Simulation summary

With r²SCAN, we obtain for the sodium calcium tantalum oxide Na$_3$Ca$_2$TaO$_6$ (Fddd, #70) a calculated minimum direct band gap of 4.889 eV.